1. orthorhombic NbCrCuO4 (space group C222_1): PBE+U net moment 0.0 μB/atom
2. rhombohedral titanium(III) oxyfluoride (space group R-3m), biaxially strained by +1% in the (0001) plane, cell otherwise fixed: DFT-PBEsol net moment 0.3 μB/atom
3. triclinic FeV2Li3O6 (space group P-1): PBE+U net moment 0.0 μB/atom
4. trigonal PtVSe4 (space group P-3m1): DFT (LDA) net moment 0.2 μB/atom
5. monoclinic Zn2CoK3F9 (space group C2/m): PBE+U net moment 0.2 μB/atom
6. orthorhombic FeLuB4 (space group Pbam): DFT-PBE net moment 0.0 μB/atom
7. tetragonal Cd3AgAu3Co (space group P4mm), under uniaxial strain of -2.4% in the [001] direction, other dimensions fixed: DFT-PBE net moment 0.2 μB/atom
8. Ag2VOF5 (space group P31): DFT-r2SCAN net moment 0.0 μB/atom